| Crystal | Case | Functional | Remark | Spin population summed over all Mg atoms [electrons] | Spin population summed over all N atoms [electrons] | Spin population summed over all O atoms [electrons] |
|---|---|---|---|---|---|---|
| MgO (magnesium oxide) | complex formed by a N-on-O substitution and a Mg vacancy (N_O–V_Mg), charge state 0, total spin 1/2, point group approx. Cs | DD-PBE0 on HSE06 geometries | this charge is never the stable one | 0.04 | 0.72 | 0.24 |